Q: What does r2SCAN+SOC give for a neutral Ge vacancy defect (site 1 of 2) in monoclinic GeSiC3 [#8] (50-atom supercell, elemental reference states) (remark: doubtful: it includes the strain energy of another functional's geometry)?
A: The E_form is -1.1 eV.

Q: What does optB88-vdW give for a neutral Ta vacancy defect (site 2 of 2) in orthorhombic WNbTa2S8 [#25] (24-atom supercell, elemental reference states) (remark: doubtful: it includes the strain energy of another functional's geometry)?
A: The E_form is 5.2 eV.

Q: What does r²SCAN give for a neutral Sb antisite on the Rh site (site 2 of 3) in tetragonal Sn3Rh4Sr2Sb [#115] (30-atom supercell, elemental reference states)?
A: The E_form is 1.3 eV.

Q: What does r2SCAN+rVV10 give for a neutral O vacancy in Ba2YbBiO6 [R-3] (30-atom cell, from the pure elements) (remark: doubtful: it includes the strain energy of another functional's geometry)?
A: The E_form is 2.6 eV.

Task: estimate the PBEsol+D3(BJ) result for a neutral Zn antisite on the Cd site (site 2 of 2) in orthorhombic ZnCdS2 [#25] (24-atom supercell, elemental reference states) (remark: doubtful: it includes the strain energy of another functional's geometry).
Answer: E_form -0.1 eV

Q: What does MS-PBEl give for the neutral In self-interstitial in trigonal Ga3InTe3S [#156] (32-atom supercell, elemental reference states) (remark: doubtful: it includes the strain energy of another functional's geometry)?
A: The E_form is 1.3 eV.

Task: estimate the PET-OMAD-S (machine-learned potential) result for a neutral Zr-on-S antisite (5-fold site) in Sc6ZrS8 [Fm-3m] (30-atom cell, from the pure elements).
Answer: E_form 3.1 eV

Q: What does r2SCAN+rVV10 give for a neutral Ge vacancy (site 3 of 12) in Ge3Si [Pm] (64-atom cell, Si-rich) (remark: doubtful)?
A: The E_form is 3.2 eV.

Task: estimate the GGA-PBEsol result for a neutral Y vacancy (site 1 of 2) in Y3Cu4Si2 [C2/m] (27-atom cell, from the pure elements).
Answer: E_form 4.0 eV

Task: estimate the GGA-PBEsol result for a neutral Ti antisite on the P site in tetragonal Pt5TiP [#123] (28-atom supercell, elemental reference states).
Answer: E_form -0.2 eV

Q: What does rVV10 give for a neutral Ta vacancy (site 3 of 3) in Ta3MoS7Se [R3m] (36-atom cell, from the pure elements)?
A: The E_form is 5.2 eV.

Q: What does HSE give for neutral interstitial H in trigonal In6Ag3Sr2 [#157] (33-atom supercell, elemental reference states) (remark: doubtful: it includes the strain energy of another functional's geometry)?
A: The E_form is 0.4 eV.